DFT results

- Th(HPO3)2 [P-3m1]: r2SCAN+rVV10 exfoliation energy 16.3 meV/Å^2, E_exfol/atom 44 meV/atom, monolayer ionization potential 7.05 eV, electron affinity of an isolated layer 1.18 eV
- C20H12Ag2O4 [C2/c]: r2SCAN+rVV10 exfoliation energy 13.6 meV/Å^2, E_exfol/atom 19 meV/atom, monolayer ionization potential 5.02 eV, electron affinity of an isolated layer 2.32 eV, monolayer thickness between outermost atomic centers 9.29 Å
- BaSrCuGe [R3m]: r2SCAN+rVV10 exfoliation energy 43.3 meV/Å^2, E_exfol/atom 177 meV/atom, exfoliation energy for a more favorable stacking order 44.1 meV/Å^2, Fermi-level DOS of the isolated layer 0.98 per eV per atom, ΔV_vac across the monolayer 0.07 eV
- Pt2SbS6 [C2/m]: r2SCAN+rVV10 exfoliation energy 20.5 meV/Å^2, E_exfol/atom 76 meV/atom, Fermi-level DOS of the isolated layer 0.32 per eV per atom, monolayer work function 4.99 eV, monolayer thickness between outermost atomic centers 2.94 Å
- Mn2CrS6 [C2/m]: r2SCAN+rVV10 exfoliation energy 20.5 meV/Å^2, E_exfol/atom 66 meV/atom, exfoliation energy for a more favorable stacking order 23.1 meV/Å^2, Fermi-level DOS of the isolated layer 0.26 per eV per atom, monolayer work function 6.34 eV
- dithallium oxide [R-3m]: r2SCAN+rVV10 exfoliation energy 23.1 meV/Å^2, E_exfol/atom 82 meV/atom, monolayer ionization potential 5.07 eV
- TaMoS4 [Cmm2]: r2SCAN+rVV10 exfoliation energy 22.3 meV/Å^2, E_exfol/atom 69 meV/atom, exfoliation energy for a more favorable stacking order 24.2 meV/Å^2
- PdV2Se2S4 [C2/m]: r2SCAN+rVV10 exfoliation energy 25.2 meV/Å^2, E_exfol/atom 79 meV/atom, Fermi-level DOS of the isolated layer 0.21 per eV per atom, single-layer band overlap 0.55 eV, monolayer work function 5.49 eV
- Ba-Zn-In compound Ba3ZnIn [Cmcm]: r2SCAN+rVV10 exfoliation energy 37.1 meV/Å^2, E_exfol/atom 131 meV/atom, Fermi-level DOS of the isolated layer 0.65 per eV per atom, monolayer work function 2.47 eV, monolayer thickness between outermost atomic centers 7.98 Å
- ZrGeTe3Se [Cmc21]: r2SCAN+rVV10 exfoliation energy 23.6 meV/Å^2, E_exfol/atom 85 meV/atom, monolayer ionization potential 4.92 eV
- SnSiSe3 [P21/c]: r2SCAN+rVV10 exfoliation energy 19.2 meV/Å^2, E_exfol/atom 73 meV/atom, monolayer ionization potential 5.59 eV, electron affinity of an isolated layer 3.45 eV
- C10H8Cl2MnN2 [Pban]: r2SCAN+rVV10 exfoliation energy 19.9 meV/Å^2, E_exfol/atom 36 meV/atom, monolayer ionization potential 4.42 eV, electron affinity of an isolated layer 3.59 eV, monolayer thickness between outermost atomic centers 4.12 Å
- Pb9TiO11 [P4]: r2SCAN+rVV10 exfoliation energy 22.7 meV/Å^2, E_exfol/atom 87 meV/atom, ΔV_vac across the monolayer 0.45 eV, monolayer thickness between outermost atomic centers 3.28 Å
- In2SiF6 [Fmmm]: r2SCAN+rVV10 exfoliation energy 14.6 meV/Å^2, E_exfol/atom 35 meV/atom, monolayer ionization potential 6.30 eV, electron affinity of an isolated layer 2.00 eV
- yttrium aluminum selenide YAlSe3 [Cmc21]: r2SCAN+rVV10 exfoliation energy 14.6 meV/Å^2, E_exfol/atom 39 meV/atom, monolayer ionization potential 6.67 eV, electron affinity of an isolated layer 4.35 eV, monolayer thickness between outermost atomic centers 7.85 Å
- TaMo2Te6 [C2/m]: r2SCAN+rVV10 exfoliation energy 20.4 meV/Å^2, E_exfol/atom 75 meV/atom, monolayer work function 4.55 eV, monolayer thickness between outermost atomic centers 4.04 Å, interlayer spacing in the crystal 7.23 Å
- sodium neptunium chloride NaNpCl6 [C2/m]: r2SCAN+rVV10 exfoliation energy 12.0 meV/Å^2, E_exfol/atom 63 meV/atom, monolayer ionization potential 7.41 eV
- RaSb2F12 [C2]: r2SCAN+rVV10 exfoliation energy 10.6 meV/Å^2, E_exfol/atom 17 meV/atom, monolayer ionization potential 11.27 eV
- cobaltous bromide [P-3m1]: r2SCAN+U+rVV10 exfoliation energy 13.9 meV/Å^2, E_exfol/atom 56 meV/atom, monolayer ionization potential 7.05 eV, electron affinity of an isolated layer 4.39 eV
- palladium platinum selenide PdPt2Se6 [P-31m]: r2SCAN+rVV10 exfoliation energy 24.5 meV/Å^2, E_exfol/atom 99 meV/atom, monolayer ionization potential 5.86 eV
- chromium zirconium selenide CrZr3Se8 [R-3m]: r2SCAN+rVV10 exfoliation energy 17.8 meV/Å^2, E_exfol/atom 71 meV/atom, exfoliation energy for a more favorable stacking order 20.7 meV/Å^2, Fermi-level DOS of the isolated layer 0.23 per eV per atom, monolayer work function 6.24 eV
- Ba2RhCu2 [R-3m]: r2SCAN+rVV10 exfoliation energy 39.6 meV/Å^2, E_exfol/atom 128 meV/atom, exfoliation energy for a more favorable stacking order 41.7 meV/Å^2, Fermi-level DOS of the isolated layer 0.54 per eV per atom, monolayer work function 2.81 eV
- magnesium gallium sulfide Mg2Ga2S5 [P-3m1]: r2SCAN+rVV10 exfoliation energy 16.1 meV/Å^2, E_exfol/atom 21 meV/atom, monolayer ionization potential 5.76 eV, electron affinity of an isolated layer 3.82 eV, monolayer thickness between outermost atomic centers 12.05 Å
- silver copper bromide AgCuBr2 [Cm]: r2SCAN+rVV10 exfoliation energy 11.6 meV/Å^2, E_exfol/atom 43 meV/atom, exfoliation energy for a more favorable stacking order 16.8 meV/Å^2, ΔV_vac across the monolayer 0.03 eV, monolayer thickness between outermost atomic centers 3.66 Å